According to LAK on r²SCAN geometries, a Zn atom (bonded to 4 O; 2.60 Å from the defect) at interstitial H (charge -1; as a hydroxyl; nearest metals Zn at 2.5 Å, Zn at 2.5 Å, Zn at 2.6 Å, Zn at 2.6 Å and In at 2.7 Å) in amorphous ternary oxide containing indium and zinc in a mole ratio of 1 to 2 (remark: such values missed their lab check; a learned potential made the glass; it may ionize in a larger cell; metals trap two of the electrons, and in HSE06 such forms are almost never as stable as charge +1) has a ⁶⁷Zn quadrupolar coupling constant C_Q of 36.0 MHz. According to r²SCAN on HSE06 geometries, N on O's site next to a vacancy of O in Si2N2O (Cmc21) (charge +2, spin 1/2, about Cs symmetry, nucleus: N with 3 Si at 1.71 to 1.73 Å, 2.67 Å from the atom with the most spin, mean of 2 alike) (remark: in a test radical the isotropic part was over 25% off the all-electron value) has an isotropic part of the nitrogen-14 hyperfine tensor of 10.1 MHz and a nitrogen-14 anisotropic hyperfine parameter (A∥ − a)/2 of 3.63 MHz. According to optB88-vdW//r²SCAN+rVV10, the reaction O-H* + Hf(NMe2)4 → O-Hf(NMe2)3* + HNMe2 (Hf(NMe2)4 = tetrakis(dimethylamido)hafnium) at a full inhibitor layer of butanethiol (bound by BuSH + OH* → C4H9S* + H2O; 5.2 per nm²) on a-InGaZnO4 (6.9 OH/nm²) (supercell area of 1.16 nm²) (remark: not checked against measurements; from a constrained structure, not a true saddle; one patch of a glass that a learned potential made; the slab has a lower form) has a transition-state energy relative to the separated reactants of 4.40 eV, an activation barrier relative to the adsorbed state of 5.43 eV and an E_TS(inhibited) − E_TS(uninhibited), each at its best site of 6.40 eV. At the r²SCAN + Boltzmann transport level, tetragonal Li-Bi compound LiBi (P4/mmm, No. 123) (remark: this method missed its lab check) shows an a-axis phonon-limited resistivity at 373 K of 12.2 micro-ohm cm, a phonon-limited electrical resistivity along c at 373 K of 31.3 micro-ohm cm and a ρ_ph,avg at 373 K (average over directions) of 15.3 micro-ohm cm. According to rev-vdW-DF2, H adlayer on the mixed Al/Ir-terminated IrAl(110) surface (A = 1.02 nm²) has a work function at a coverage of 1.0 per nm² of 5.19 eV, a mean net charge per adsorbate from Bader analysis, coverage 1.0 per nm² of -0.11 e, a work function at a coverage of 3.9 per nm² of 5.05 eV, a mean net charge per adsorbate from Bader analysis, coverage 3.9 per nm² of -0.12 e, a work function at a coverage of 5.9 per nm² of 5.11 eV and a mean net charge per adsorbate from Bader analysis, coverage 5.9 per nm² of -0.14 e. According to a collision-limit estimate on ωB97M(2)//PBE0-D3(BJ), the gas-phase reaction [Ga(NHMe)3]2 → 2 Ga(NHMe)3 (remark: not checked against measurements) has a maximum possible log10 k∞ at 200 °C, k∞ in s⁻¹ of 2.5, a maximum possible log10 k∞ at 300 °C, k∞ in s⁻¹ of 5.6 and a maximum possible log10 k∞ at 400 °C, k∞ in s⁻¹ of 7.7. According to LDA, wurtzite AlN doped with 33.3% Lu on the cation sites (unstressed single-domain crystal, disorder represented by a single Al32Lu16N48 quasirandom cell) (remark: not checked against measurements) has a piezoelectric tensor element e33 of 2.34 C/m2, a piezoelectric tensor element e31 of -0.77 C/m2, a piezoelectric tensor element e15 of -0.32 C/m2 and a piezoelectric stress constant e31,f of a clamped thin film of -2.21 C/m2. According to r²SCAN on r²SCAN+rVV10 geometries, the reaction Si-O + H2O → Si-OH + H-O of one molecule with one Si-O bond in a-HfSiO4 (arithmetic mean across 3 typical bonds) (remark: barely checked against measurements; a learned potential made the glass; probably about 0.2 eV too low, to judge by coupled cluster on molecules; the search is unsure in glasses with a metal; at some sites the attacked bond doesn't fully break; at some sites it includes the molecule's move from another atom, where it may react more easily) has an activation barrier ΔE‡ referenced to the molecule's most stable precursor state at the bond of 1.88 eV. According to dielectric-dependent r²SCAN hybrid on r²SCAN geometries, Fe on Ga's site at the As core of the 30° Shockley partial in GaAs (F-43m) (Burgers vector 1/6⟨112⟩, line along ⟨110⟩, glide plane (111), core structure: glide set, with its core atoms paired along the line, one defect per 16.0 Å of line) (remark: the same calculation in r2SCAN missed its lab check in Si; includes the potential of a charged line, which depends on the cell) has a segregation energy to the dislocation for charge state -1, sign chosen so that positive means attraction of 0.56 eV. At the ωB97X-D3(BJ) level, gaseous B(vinyl)Cl2⁺ (doublet, cation of: dichloro(vinyl)borane) shows a charge on the B atom from Hirshfeld population analysis (HPA) of 0.21 e, a net charge on the vinyl ligand from Hirshfeld population analysis of 0.59 e, a lowest net atomic charge on Cl from Hirshfeld population analysis of 0.08 e, a highest net charge on an individual chlorine atom from Hirshfeld population analysis of 0.11 e, an unpaired spin population on boron from Hirshfeld analysis of 0.04 and a vinyl Hirshfeld spin population of 0.83. According to optB88-vdW//rev-vdW-DF2, SiClI2* → SiClI* + I* on the Si-terminated NiSi2(111) surface (remark: not checked against measurements) has an energy of reaction with all species adsorbed separately of -0.07 eV. At the RPBE ΔSCF on r²SCAN+rVV10 geometries level, a surface Ti atom (bonded to 8 Si, and to O of the adsorbate; 0.1 Å above the adsorbate-free surface's top heavy atom; one of 2 alike) beside intact adsorbed MoO2Cl2 on bare C54-TiSi2(001) (coverage 0.64 per nm²) (remark: its lab check passed, but had no case like this; the thin slab distorts; the surface is metastable, as it has a lower form; partly dissociated, with a bond stretched by over 18%; at best metastable, as a reacted form is lower) shows a binding energy offset of the titanium 2p3/2 photoemission peak from the substrate's own peak of 0.76 eV. According to B2GP-PLYP-D3(BJ)//ωB97X-D3(BJ), the gas-phase electron-impact dissociative ionization e + GeFBr2 → GeFBr⁺ + Br + 2e (remark: not checked against measurements) has a thermochemical reaction threshold ΔE(0 K) of 11.65 eV. At the r²SCAN level, a free-standing 0.67 nm thick (100) film of Mo3Si (Pm-3n) (5 atomic layers, both faces Mo/Si-terminated, 300 K, current along the less conductive in-plane <100> axis) (remark: not checked against measurements) shows a width-normalized ballistic conductance of 6.45 G₀/nm, an area-normalized ballistic conductance of 0.744 ×10¹⁵ S/m², a ballistic conductance per area normalized to the bulk value of 0.901 and a fraction of bulk conductivity at the same constant scattering time of 0.725. According to ωB97X-D3(BJ), the reaction TaBr5(g) + SiH4(g) → Ta(SiH3)Br4(g) + HBr(g) has an entropy change from separated reactants to the transition state on the singlet potential energy surface at 298 K and 1 bar of -122.0 J/(mol K) and a zero-point energy correction to the activation enthalpy from separated reactants (singlet pathway) of -2.6 kJ mol⁻¹. At the r²SCAN level, an O atom (bonded to 1 In and 3 Zn; 2.88 Å from the defect) at an O vacancy holding one H (charge -1; as H on metal; the missing O was bonded to 1 In and 3 Zn; nearest metals Zn at 2.0 Å, Zn at 2.1 Å, Zn at 2.4 Å, In at 2.5 Å and Zn at 3.1 Å) in amorphous ternary oxide containing indium and zinc in a mole ratio of 1 to 3 (remark: such values missed their lab check; a learned potential made the glass; it may ionize in a larger cell; metals trap two of the electrons, and in HSE06 such forms are almost never as stable as charge +1; includes a lasting rearrangement of the glass) shows a C_Q(¹⁷O) of -1.34 MHz and a η_Q of 0.21. At the rev-vdW-DF2 level, Hf(N(CH3)2)Cp adsorbed on Hf/N-terminated HfN(100) (remark: this method missed its lab check; the program warned about an electronic state) shows a formation energy referenced to solid Hf and gas-phase CH4, NH3 and H2 of 4.66 eV. At the GGA-PBEsol level, Li-In co-doped h-BN-like ZnO (4.17% Li, 4.17% In of cation sites), constrained to be planar (0 GPa, Zn44Li2In2O48 quasirandom supercell, single configuration) (remark: not checked against measurements) shows a relative energy with respect to the wurtzite phase of 102.4 meV per formula unit. At the scalar-relativistic r²SCAN level, an isolated pair of neutral Xe and Ir atoms (lowest electronic state found, the interaction energy over the bare nuclei's repulsion) (remark: not checked against measurements) shows a screening function at an interatomic distance of 0.9 Å of 0.00794, a screening function at an interatomic distance of 1 Å of 0.00560 and a screening function at an interatomic distance of 1.1 Å of 0.00394. According to r²SCAN-D4//ωB97X-D3(BJ), an intermediate of the gas-phase ligand exchange MoCp(CO)2(NO) + AlCl3 → MoCl(CO)2(NO) + AlCpCl2 (singlet, both breaking and forming bonds present) (remark: not checked against measurements) has an enthalpy relative to the separated reactants at 298 K of -27.1 kJ mol⁻¹. At the r²SCAN-D4/SMD//B3LYP-D4 level, the aqueous cleavage of the Hf-O bond of Hf(OH)2F-OHf(OH)3 (a cluster model of HfO2) by H3PO4 (3 further explicit waters, etchant at 1 mol/L, a path on which the metal first binds the new group) (remark: this method missed its lab check; in ωB97M-V/SMD it lies below a neighboring minimum, so is no barrier from that side; includes the metal's uptake of water; the metal may hold too few waters; forms with a further bridge, which can be much lower, were left out) shows a TS2 free energy referenced to the free reactants (H-transfer step, T = 25 °C) of -93.6 kJ mol⁻¹. According to transition-state theory on r²SCAN+rVV10, one CO2 molecule in amorphous SiOCN containing 11 atomic percent hydrogen (modeled as Si40O40N18C10H14) (at the bottleneck of one cell, ring of 10 Si, 3 C and 7 O atoms, centered 1.48 Å from the nearest atom of the unperturbed glass, shortest contact O–H 2.06 Å) (remark: not checked against measurements; the glass is a bond-switching model; may hold only below about 10^3 Pa; for the intact gas, which may also react with the glass; uncertain by an order of magnitude or more; a real film may be far more permeable) has a log10(P in mol/m/s/Pa) for the given cell, dilute-gas regime, 25 °C of -26.4. At the ωB97M-V/C-PCM//B3LYP-D4 level, the reaction of H3PO4 with GaCl2(H2O)–AsH2 (model compound for GaAs) that cleaves the Ga–As linkage in aqueous solution (plus 3 explicit H2O, etchant conc. 1 M, route beginning with attachment of the incoming group to the metal) (remark: this method missed its lab check; the change with temperature is unreliable; the metal has fewer neighbors than in many solids, so may react far more easily than its film; the metal may hold too few waters; ωB97M-V's barriers on metals are below measured ones) shows a log10 of the reaction rate per bond in 1/s from the Eyring equation at 80 °C with 1 M etchant of 1.4 and a log10 of the reaction rate per bond in 1/s from the Eyring equation at 160 °C with 1 M etchant of 2.7. According to r²SCAN + T-matrix and Boltzmann transport, Mg at an interstitial site in zinc-blende BP ([defect] = 1×10²⁰ cm⁻³, q = +2, ignoring scattering from mobile carriers) (remark: this method missed its lab check on dopants that give free carriers) has a κ_ph at 300 K for a 20 nm phonon-boundary scattering length of 25.1 W/m·K, a κ_ph at 300 K for a 100 nm phonon-boundary scattering length of 57.3 W/m·K and a κ_ph at 300 K for a 1000 nm phonon-boundary scattering length of 125 W/m·K. At the r²SCAN with a full core hole level, an O atom (of a hydroxyl; neighbours Ga at 1.99 Å (which has 5 O), Zn at 2.01 Å (4 O), Zn at 2.18 Å (5 O); H at 0.979 Å; 0.98 Å from the defect) at interstitial H (charge +1; as a hydroxyl; nearest metals Zn at 2.4 Å, Ga at 2.5 Å, Zn at 2.7 Å, Zn at 2.7 Å and Zn at 2.7 Å) in amorphous InGaZnO_x (In/Ga/Zn molar ratio 1/1/4) (remark: such values missed their lab check; a learned potential made the glass; includes a lasting rearrangement of the glass) shows a defect-induced shift of the same atom's O K-edge onset of 1.56 eV and an O K-edge XANES centroid shift (same atom, with defect minus without) of 1.12 eV. According to transition-state theory on ωB97M-V//r²SCAN+rVV10, the reaction [CH3O3S]* + Ru(EtCp)2 → EtCp* + [CH3O3S]Ru(EtCp) (Ru(EtCp)2 = bis(ethylcyclopentadienyl)ruthenium) at a full inhibitor layer of methanesulfonic acid (bound by MeSO3H + NH2* → CH3SO3* + NH3; 3.4 per nm²), less one molecule per cell, on amorphous Si3N4 with 4.3 NH2 and 4.3 NH per nm² (1.16 nm² cell, gas at 10 Pa) (remark: not checked against measurements; from a constrained structure, not a true saddle; its edge-sharing tetrahedra may be unusually reactive; one patch of a glass that a learned potential made; the final products' energy is unknown; the slab has a lower form; with estimated vibrations) has a common logarithm of the net per-site reaction rate in s⁻¹ at 150 °C, competition from other reactions ignored of -54.8, a common logarithm of the net per-site reaction rate in s⁻¹ at 250 °C, competition from other reactions ignored of -44.6 and a common logarithm of the net per-site reaction rate in s⁻¹ at 350 °C, competition from other reactions ignored of -37.6. According to r²SCAN+rVV10, Pca2₁ HfO2 with Si on 6.25% of cation sites, the dopants filling neighbouring cation planes one after another along b (uniform P → −P switching, O through the cation planes via Pbcm, unstressed Hf30Si2O64 cell) (remark: not checked against measurements) has an energy barrier to polarisation reversal, ΔE_b of 188.8 meV per formula unit, a total energy change on polarization reversal with the dopant configuration frozen of 7.4 meV per formula unit and a half of the polarisation reversal 2P_s along the c-axis of 78.1 μC/cm2. At the transition-state theory on PBEsol with r²SCAN+rVV10's prefactor level, a Ru monomer on Cu(100) (remark: the same calculation in r2SCAN+rVV10 missed its lab check on barriers) shows a surface-diffusion hop rate per path, lowest-barrier direction, 25 °C of 0.00075 s⁻¹, a surface-diffusion hop rate per path, lowest-barrier direction, 100 °C of 1.1 s⁻¹, a surface-diffusion hop rate per path, lowest-barrier direction, 250 °C of 4300 s⁻¹ and a surface-diffusion hop rate per path, lowest-barrier direction, 400 °C of 420000 s⁻¹. At the DD-RSH-CAM level, Cu on Al's site in In3AlAs4 (P-43m) (an ordered alloy) shows a shortest Cu–As bond length, q = 0 of 2.47 angstrom, a distance of the Cu atom from the lattice site, charge 0 of 0.01 angstrom, a shortest Cu–As bond length, q = -1 of 2.48 angstrom, a distance of the Cu atom from the lattice site, charge -1 of 0.01 angstrom, a shortest Cu–As bond length, q = -2 of 2.42 angstrom and a distance of the Cu atom from the lattice site, charge -2 of 0.01 angstrom. According to RPBE on rescaled r²SCAN geometries, the In-Rh complex formed by replacing two Ag atoms with one In and one Rh in cubic Ag (Fm-3m, No. 225) (periodic simulation cell of 108 sites) (remark: the same calculation in r2SCAN missed its lab check on indium's pairs in Cu and Ag) has a maximum binding energy among the configurations examined (attraction positive) of 0.175 eV. According to r²SCAN-D4//ωB97X-D3(BJ), gaseous nBuOH (name: 1-butanol) (remark: not checked against measurements) has an adiabatic IE with rearrangement upon ionization of 9.17 eV. According to ωB97M-V/SMD//B3LYP-D4, the intermediate in the aqueous cleavage of the Si-C bond of SiF3-CH3 (a cluster model of a low-k organosilicate) by water (1 further explicit water, in pure water, associative path; at this point: adduct) has a Wiberg bond index of the Si–C bond to the leaving group of 0.78, a charge of the central Si in Knizia's intrinsic atomic orbital scheme of 1.89 e and a leaving-carbon IAO charge of -0.93 e.